Simulation summary

3C-silicon carbide (space group F-43m), nitrogen interstitial defect, 3C polytype, charge 0, spin 1/2, about C2v symmetry, nucleus: Si with 1 N at 1.70 Å and 3 C at 1.85 to 1.90 Å, 2.52 Å from the atom with the most spin, mean of 2 alike by DD-PBE0 on HSE06 geometries => net spin on the atom (in its Voronoi cell) 0.021 electrons
diamond cubic silicon (space group Fd-3m), substitutional technetium dopant, charge +1, spin 1, about Td symmetry, nucleus: Tc with 4 Si at 2.41 to 2.42 Å, part of the defect and with the most spin by DD-PBE0 on HSE06 geometries (remark: not fully relaxed) => net spin on the atom (in its Voronoi cell) 1.692 electrons
baddeleyite-type hafnium oxide, cobalt interstitial defect, charge +1, spin 1, about Ci symmetry, nucleus: Hf with 7 O at 2.03 to 2.27 Å, 4.7 Å from the atom with the most spin, mean of 2 alike by PBEsol on HSE06 geometries => net spin on the atom (in its Voronoi cell) 0.003 electrons